| compound | symmetry | system | theory | remark | result |
|---|---|---|---|---|---|
| cubic diamond (C) | - | substitutional yttrium impurity, charge +2, spin 3/2, about C3v symmetry, nucleus: C with 4 C at 1.52 to 1.54 Å, 3.57 Å from the atom with the most spin, mean of 6 alike | r²SCAN on HSE06 geometries | the ground state is unsure; in a test radical the isotropic part was over 25% off the all-electron value | carbon-13 contact hyperfine coupling 5.25 MHz; anisotropic ¹³C HFC A_aniso (A∥ = A_iso + 2A_aniso) 0.89 MHz |
| 3C-SiC | F-43m | Zn on Si's site, 3C polytype, charge -1, spin 1/2, about C3v symmetry, nucleus: C with 4 Si at 1.88 to 1.90 Å, 2.93 Å from the atom with the most spin, mean of 3 alike | DD-PBE0 on HSE06 geometries | - | carbon-13 contact hyperfine coupling 12.2 MHz; anisotropic ¹³C HFC A_aniso (A∥ = A_iso + 2A_aniso) 5.05 MHz; Voronoi spin population of the atom 0.046 electrons |